First-principles data

orthorhombic Sr$_2$Au$_3$Ag$_4$ (Fmmm), +1.5% uniaxial strain parallel to [001]
functional: GGA-PBEsol
density of states within about 0.2 eV of the Fermi level: 0.334 states/eV per atom
energy relative to the unstrained cell: 1.562 meV/atom
uniaxial stress, positive in tension: 1.433 GPa